| formula | method | remark | result |
|---|---|---|---|
| CaTiSiO₅ (100) with a Ti₂AlN (10-10) overlayer | r2SCAN+rVV10 with HSE06 band edges | this method failed a lab check: a barrier's change between two metals on one substrate | n-type Schottky barrier 0.356 eV; p-type Schottky barrier 4.38 eV |
| Fm-3m Cu(100) on F-43m ZnSe(100) | r2SCAN+rVV10 | - | minimum atom–atom distance between film and substrate 2.39 Å; potential step due to the interface dipole -1.74 eV |